DFT results

With PBEsol, we obtain for PtAu₂In in I-4m2 a bulk resistivity × MFP, directional mean of 11.15 10⁻¹⁶ Ω m², a ρλ perpendicular to the c-axis of 14.67 10⁻¹⁶ Ω m², a ρλ along the c-axis of 7.539 10⁻¹⁶ Ω m², a VRH Poisson's ratio of 0.422, a longitudinal sound velocity v_l (polycrystalline) of 3.502 km s⁻¹ and a transverse sound velocity v_t of the polycrystalline aggregate of 1.287 km s⁻¹.
Calculations on Au2CuSi in P4/mmm with PBEsol yield a bulk resistivity × MFP, directional mean of 9.776 10⁻¹⁶ Ω m², a ρλ perpendicular to the c-axis of 9.897 10⁻¹⁶ Ω m², a ρλ along the c-axis of 9.544 10⁻¹⁶ Ω m² and a VRH Poisson's ratio of 0.423.
With PBEsol, we obtain for VCuAl in I4mm a bulk resistivity × MFP, directional mean of 13.80 10⁻¹⁶ Ω m², a ρλ perpendicular to the c-axis of 11.87 10⁻¹⁶ Ω m², a ρλ along the c-axis of 20.50 10⁻¹⁶ Ω m², a VRH Poisson's ratio of 0.297, a longitudinal sound velocity v_l (polycrystalline) of 6.521 km s⁻¹ and a transverse sound velocity v_t of the polycrystalline aggregate of 3.502 km s⁻¹.
With PBEsol, we obtain for AuNiSb₂ in P-3m1 a bulk resistivity × MFP, directional mean of 11.46 10⁻¹⁶ Ω m², a ρλ perpendicular to the c-axis of 10.17 10⁻¹⁶ Ω m², a ρλ along the c-axis of 15.35 10⁻¹⁶ Ω m², a VRH Poisson's ratio of 0.372, a longitudinal sound velocity v_l (polycrystalline) of 3.814 km s⁻¹ and a transverse sound velocity v_t of the polycrystalline aggregate of 1.723 km s⁻¹.
Calculations on Ta₂SiP in P4mm with PBEsol yield a bulk resistivity × MFP, directional mean of 13.25 10⁻¹⁶ Ω m², a ρλ perpendicular to the c-axis of 10.74 10⁻¹⁶ Ω m², a ρλ along the c-axis of 24.90 10⁻¹⁶ Ω m², a VRH Poisson's ratio of 0.266, a longitudinal sound velocity v_l (polycrystalline) of 5.211 km s⁻¹ and a transverse sound velocity v_t of the polycrystalline aggregate of 2.941 km s⁻¹.
With PBEsol, we obtain for La₂RhSe in R-3m a bulk resistivity × MFP, directional mean of 17.80 10⁻¹⁶ Ω m², a ρλ perpendicular to the c-axis of 19.77 10⁻¹⁶ Ω m², a ρλ along the c-axis of 14.84 10⁻¹⁶ Ω m², a VRH Poisson's ratio of 0.319, a longitudinal sound velocity v_l (polycrystalline) of 3.978 km s⁻¹ and a transverse sound velocity v_t of the polycrystalline aggregate of 2.053 km s⁻¹.
With r²SCAN+rVV10, we obtain for B2 YIr in Pm-3m a bulk resistivity × MFP, directional mean of 22.16 10⁻¹⁶ Ω m².
Calculations on HfZrC in P3m1 with GAM yield a bulk resistivity × MFP, directional mean of 16.15 10⁻¹⁶ Ω m², a ρλ perpendicular to the c-axis of 12.72 10⁻¹⁶ Ω m², a ρλ along the c-axis of 35.04 10⁻¹⁶ Ω m², a VRH Poisson's ratio of 0.305, a longitudinal sound velocity v_l (polycrystalline) of 4.851 km s⁻¹ and a transverse sound velocity v_t of the polycrystalline aggregate of 2.569 km s⁻¹.
With PBEsol, we obtain for CuInSn in P4₂/mmc a bulk resistivity × MFP, directional mean of 9.984 10⁻¹⁶ Ω m², a ρλ perpendicular to the c-axis of 9.774 10⁻¹⁶ Ω m², a ρλ along the c-axis of 10.43 10⁻¹⁶ Ω m², a VRH Poisson's ratio of 0.335, a longitudinal sound velocity v_l (polycrystalline) of 3.717 km s⁻¹ and a transverse sound velocity v_t of the polycrystalline aggregate of 1.852 km s⁻¹.
Calculations on YLuH₄ in P4/mmm (1/1 SL) with PBEsol yield a bulk resistivity × MFP, directional mean of 14.46 10⁻¹⁶ Ω m², a ρλ perpendicular to the c-axis of 14.34 10⁻¹⁶ Ω m², a ρλ along the c-axis of 14.70 10⁻¹⁶ Ω m², a VRH Poisson's ratio of 0.244, a longitudinal sound velocity v_l (polycrystalline) of 4.951 km s⁻¹ and a transverse sound velocity v_t of the polycrystalline aggregate of 2.880 km s⁻¹.
Calculations on TiAgZnIn in P4mm with PBEsol yield a bulk resistivity × MFP, directional mean of 14.09 10⁻¹⁶ Ω m², a ρλ perpendicular to the c-axis of 12.19 10⁻¹⁶ Ω m², a ρλ along the c-axis of 20.45 10⁻¹⁶ Ω m², a VRH Poisson's ratio of 0.322, a longitudinal sound velocity v_l (polycrystalline) of 4.494 km s⁻¹ and a transverse sound velocity v_t of the polycrystalline aggregate of 2.303 km s⁻¹.
With PBEsol, we obtain for WRuCu2 in I4/mmm a bulk resistivity × MFP, directional mean of 8.893 10⁻¹⁶ Ω m², a ρλ perpendicular to the c-axis of 6.933 10⁻¹⁶ Ω m², a ρλ along the c-axis of 20.46 10⁻¹⁶ Ω m², a VRH Poisson's ratio of 0.362, a longitudinal sound velocity v_l (polycrystalline) of 5.174 km s⁻¹ and a transverse sound velocity v_t of the polycrystalline aggregate of 2.404 km s⁻¹.
Calculations on BaCoIn₃ in Pm-3m with PBEsol yield a bulk resistivity × MFP, directional mean of 41.77 10⁻¹⁶ Ω m², a VRH Poisson's ratio of 0.264, a longitudinal sound velocity v_l (polycrystalline) of 3.899 km s⁻¹, a transverse sound velocity v_t of the polycrystalline aggregate of 2.208 km s⁻¹ and a θ_D from the mean sound velocity of 250.7 K.
With PBEsol, we obtain for ZrZn2Sb in I-4m2 a bulk resistivity × MFP, directional mean of 17.07 10⁻¹⁶ Ω m², a ρλ perpendicular to the c-axis of 15.10 10⁻¹⁶ Ω m², a ρλ along the c-axis of 23.12 10⁻¹⁶ Ω m², a VRH Poisson's ratio of 0.238, a longitudinal sound velocity v_l (polycrystalline) of 4.940 km s⁻¹ and a transverse sound velocity v_t of the polycrystalline aggregate of 2.895 km s⁻¹.
With PBEsol, we obtain for TiGa₂Al in I-4m2 a bulk resistivity × MFP, directional mean of 14.26 10⁻¹⁶ Ω m², a ρλ perpendicular to the c-axis of 13.68 10⁻¹⁶ Ω m², a ρλ along the c-axis of 15.57 10⁻¹⁶ Ω m², a VRH Poisson's ratio of 0.196, a longitudinal sound velocity v_l (polycrystalline) of 6.277 km s⁻¹ and a transverse sound velocity v_t of the polycrystalline aggregate of 3.859 km s⁻¹.
With r2SCAN, we obtain for AuRh in P-6m2 (in the IrRh lattice) a bulk resistivity × MFP, directional mean of 5.960 10⁻¹⁶ Ω m², a ρλ perpendicular to the c-axis of 6.333 10⁻¹⁶ Ω m² and a ρλ along the c-axis of 5.332 10⁻¹⁶ Ω m².
With r2SCAN, we obtain for Ba₂CuSi in R3m (in the Ba₂PtSi lattice) (remark: doubtful: two programs disagree under PBEsol) a bulk resistivity × MFP, directional mean of 30.54 10⁻¹⁶ Ω m² and a ρλ perpendicular to the c-axis of 24.71 10⁻¹⁶ Ω m².
With PBEsol, we obtain for CaLaS2 in R-3m a bulk resistivity × MFP, directional mean of 18.59 10⁻¹⁶ Ω m², a ρλ perpendicular to the c-axis of 17.44 10⁻¹⁶ Ω m², a ρλ along the c-axis of 21.40 10⁻¹⁶ Ω m², a VRH Poisson's ratio of 0.260, a longitudinal sound velocity v_l (polycrystalline) of 5.458 km s⁻¹ and a transverse sound velocity v_t of the polycrystalline aggregate of 3.106 km s⁻¹.
Calculations on WCu₃ in Pm-3m with PBEsol (remark: doubtful) yield a bulk resistivity × MFP, directional mean of 7.175 10⁻¹⁶ Ω m².
With PBEsol, we obtain for LaPd₂Sn in R-3m a bulk resistivity × MFP, directional mean of 11.22 10⁻¹⁶ Ω m², a ρλ perpendicular to the c-axis of 10.10 10⁻¹⁶ Ω m², a ρλ along the c-axis of 14.45 10⁻¹⁶ Ω m², a VRH Poisson's ratio of 0.333, a longitudinal sound velocity v_l (polycrystalline) of 3.736 km s⁻¹ and a transverse sound velocity v_t of the polycrystalline aggregate of 1.870 km s⁻¹.
Calculations on MgHfPd₂ in P4/mmm with PBEsol yield a bulk resistivity × MFP, directional mean of 9.363 10⁻¹⁶ Ω m², a ρλ perpendicular to the c-axis of 10.17 10⁻¹⁶ Ω m², a ρλ along the c-axis of 8.081 10⁻¹⁶ Ω m², a VRH Poisson's ratio of 0.340, a longitudinal sound velocity v_l (polycrystalline) of 3.922 km s⁻¹ and a transverse sound velocity v_t of the polycrystalline aggregate of 1.934 km s⁻¹.
Calculations on MgTi₂Pd₃ in P4/mmm (in the MgSc₂Pd₃ lattice) with PBEsol yield a bulk resistivity × MFP, directional mean of 9.715 10⁻¹⁶ Ω m², a ρλ perpendicular to the c-axis of 9.636 10⁻¹⁶ Ω m² and a ρλ along the c-axis of 9.876 10⁻¹⁶ Ω m².
With PBEsol, we obtain for Mo₂ZnC in P-6m2 a bulk resistivity × MFP, directional mean of 16.17 10⁻¹⁶ Ω m², a ρλ perpendicular to the c-axis of 13.25 10⁻¹⁶ Ω m², a ρλ along the c-axis of 28.90 10⁻¹⁶ Ω m², a VRH Poisson's ratio of 0.277, a longitudinal sound velocity v_l (polycrystalline) of 6.500 km s⁻¹ and a transverse sound velocity v_t of the polycrystalline aggregate of 3.612 km s⁻¹.
Calculations on Sc₂N in P-3m1 with PBEsol yield a bulk resistivity × MFP, directional mean of 12.57 10⁻¹⁶ Ω m², a ρλ perpendicular to the c-axis of 11.22 10⁻¹⁶ Ω m², a ρλ along the c-axis of 16.59 10⁻¹⁶ Ω m² and a VRH Poisson's ratio of 0.361.